First-principles data

| Compound | Space group | Method | Result |
|---|---|---|---|
| Mn2InGaO6 | R3 | r²SCAN+U | hydrostatic pressure coefficient of the energy gap -10.8 meV/GPa; calculated volumetric deformation potential of the energy gap 2.04 eV; calculated direct band gap deformation potential ∂E_g,dir/∂ln V 2.06 eV; fractional change in magnetic moment per fractional change in volume 0.20; bulk modulus −V(∂P/∂V) 188 GPa |
| Ac2ONI | I-4m2 | r²SCAN+rVV10 shifted to the HSE06 gap | static refractive index n(0) 2.27; high-frequency relative permittivity 5.16; 589 nm refractive index 2.39; birefringence in the long-wavelength limit 0.073; birefringence at 589 nm 0.095; threshold energy for direct absorption of 1 per micrometer 2.52 eV |
| Bi3Te | Pmmn | r²SCAN+rVV10 | mean Bader atomic volume of bismuth 32.7 Å^3; mean Bader atomic volume of tellurium 36.1 Å^3 |
| Cu2BSe3 | Cmc2_1 | r2SCAN | volume 18.1 Å³ per atom |
| Pd9Mn2Te | P4/mmm | r2SCAN | calculated energy gap including spin-orbit interaction 0.00 eV |
| tavorite lithium vanadium fluorophosphate | - | r²SCAN+U shifted to the HSE06 gap | static refractive index n(0) 1.69; high-frequency relative permittivity 2.87; 589 nm refractive index 1.72; birefringence in the long-wavelength limit 0.111; birefringence at 589 nm 0.126; V_d 37 |
| Ti2Pd4Au3 | C2/m | r2SCAN | ε″ (interband, 3 eV) 33; ε″ (interband, 5 eV) 5.3 |
| V2TiP | Cmcm | r2SCAN | incompressibility 187 GPa |
| InCu2Lu2 | P4/mbm | r2SCAN | calculated bandgap 0.00 eV |
| RhCa2SrO5 | Immm | r2SCAN | enthalpy of formation -2.44 eV/atom |
| Fe6HfP4 | P-6m2 | r2SCAN | intraband plasma frequency 0.90 eV; r.m.s. Fermi speed 1.54 ×10⁵ m/s; electrical resistivity times electron MFP 97.8 ×10⁻¹⁶ Ω m²; lowest free-carrier plasma energy 0.87 eV; max. plasma freq. 0.96 eV; resistivity scaling figure of merit ρλ for the best axis 85.7 ×10⁻¹⁶ Ω m² |
| Sr2Ge2Bi | Cmmm | r²SCAN+rVV10 | average net Bader charge per Sr atom 1.36 e; average net Bader charge per Ge atom -0.87 e; average net Bader charge per Bi atom -0.97 e |
| ordered Hg0.5Cd0.5Br2 | P-4m2 | r²SCAN+rVV10 | enthalpy of formation -0.73 eV/atom |
| YHBr2 | R3m | r²SCAN+rVV10 | ab-plane effective electron mass 1.7 m₀; conduction-band effective mass along c 0.88 m₀ |
| SnZr2Sb2 | P4/mbm | r2SCAN | enthalpy of formation -0.55 eV/atom |
| CrLi3O4Cl | P4/nmm | r2SCAN | enthalpy of formation -2.11 eV/atom |